Computed values

Compound, Symmetry, System, Functional, Remark, Result
Hf₂NbSe₂Te₄, #156, +1% axial strain in the [112̄0] direction, r²SCAN+D3(BJ)-ATM, -, electronic DOS in a window of about ±0.2 eV centered on the Fermi energy 0.368 states/eV per atom; strain-induced change in total energy 0.656 meV atom⁻¹; tension-positive uniaxial stress 0.821 GPa
Au₂SiSb, #166, -, r2SCAN, -, mean atomic volume 20.2 Å³/atom
Ba₂CuS₃, #71, -, r2SCAN, -, wavenumber of the lowest-lying optical phonon at the Brillouin zone centre (negative if imaginary) 62.93 1/cm
Mg₂Zn₄S₃Te₃, #156, -, PBEsol, -, Debye temperature from elastic constants 244.7 K
HfMnGe, #189, -, optB88-vdW, doubtful: it includes the strain energy of another functional's geometry, enthalpy of formation -0.48 eV/atom
Nb₆InSn, #200, +2% axial strain in the [001] direction, HSE06, -, calculated energy band gap 0.00 eV
CrRh4, I4/mmm, -, PBEsol, -, mean atomic volume 13.1 Å³/atom
Cs₂Sn₂O₃, #166, -, LDA, without LO-TO splitting, top zone-centre optical mode 672 1/cm
Zr3N4, C2/m, -, PBEsol, -, enthalpy of formation -1.71 eV/atom
ordered Ba₀.₂Sr₀.₈O, #12, -, rigid-ion Morse (force field), -, mean atomic volume 17.7 Å³/atom
Mg₂Au₃Sb, #164, -, r2SCAN, -, mass per unit volume 10.83 g cm⁻³; mean nearest-neighbor separation 2.808 Å; a 4.581 Å; cell length c 6.425 Å; average distance from the Au site to the atoms in its nearest-neighbour shell 3.148 Å
FrYS₂, #194, -, HSEsol, -, calculated energy band gap 2.96 eV
Co₂VSi₂, #139, -, MS2, -, electronic DOS in a window of about ±0.2 eV centered on the Fermi energy 0.533 states/eV per atom
Zr₃ScSb₂, #115, -, HSE06, -, calculated energy band gap 0.00 eV
MoSe₃, #74, -, PBEsol, -, electronic DOS in a window of about ±0.4 eV centered on the Fermi energy 0.646 states/eV per atom; maximum phonon frequency at Γ (simulation cell) 279.5 1/cm
NaC₂O₂, #12, -, HSE06, -, calculated energy band gap 3.50 eV
RuSn2, I4/mcm, -2% biaxial strain in the (110) plane, BEEF-vdW, -, calculated energy band gap 0.00 eV
PdNO₂F₆, #65, at a pressure of 1.5 GPa, HSE06+D3(BJ), -, net magnetization 0.10 μ_B/atom
NaGaIn2Br6, R-3, on the lattice of NaGaIn2Cl6, r2SCAN, -, wavenumber of the lowest-lying optical phonon at the Brillouin zone centre (negative if imaginary) 27.09 1/cm; average ε∞ 4.998; long-wavelength refractive index n∞ averaged over polarisation directions 2.236
Zn₃CdGa₂P₂N₈, #1, -, r2SCAN, -, wavenumber of the lowest-lying optical phonon at the Brillouin zone centre (negative if imaginary) 106.3 1/cm
AgAlSiS₄, #82, -, PBEsol, -, long-wavelength refractive index n∞ averaged over polarisation directions 2.462; Δn (ne − no) -0.064
LaSb₂O₄Br, #123, -, HLE17, -, conduction-band effective mass 0.33 m0
LiHfRhPb, #216, -, LDA, -, conduction-band effective mass 2.61 m0
Zn2NH, R-3m, -, LDA, -, wavenumber of the lowest-lying optical phonon at the Brillouin zone centre (negative if imaginary) -612.8 1/cm
Sr₃NbSn₂O₉, #164, -, PBEsol, -, electronic DOS in a window of about ±0.4 eV centered on the Fermi energy 0.425 states/eV per atom
Hf₄PtRh, #123, -, PBEsol, -, electronic DOS in a window of about ±0.2 eV centered on the Fermi energy 0.677 states/eV per atom; Voigt–Reuss–Hill shear modulus 64.45 GPa; aggregate Young's modulus Y (VRH) 170.8 GPa; elastic constant C11 242.1 GPa; elastic constant C12 133.7 GPa; elastic constant C13 131.8 GPa
BeZnPbSiAs₄, #82, -, LAK, doubtful: it includes the strain energy of another functional's geometry, enthalpy of formation -0.13 eV/atom
MgZnSi, #216, -, GAM, -, Debye temperature from elastic constants 364.9 K
AuSbO₄, #15, -, r2SCAN, doubtful, conduction-band effective mass 2.77 m0
ScGa₂N₃, #44, lattice parameters set to ScIn₂N₃ values, SCAN0, -, calculated energy band gap 3.23 eV
W₂RuNi, #139, -, PBEsol, -, electronic DOS in a window of about ±0.2 eV centered on the Fermi energy 0.480 states/eV per atom; average vF 6.276 10⁵ m/s; Voigt–Reuss–Hill shear modulus 139.3 GPa; aggregate Young's modulus Y (VRH) 363.5 GPa; elastic constant C11 410.4 GPa; elastic constant C12 298.3 GPa
GaAl₂P₂As, #119, -, r2SCAN, doubtful, conduction-band effective mass 0.34 m0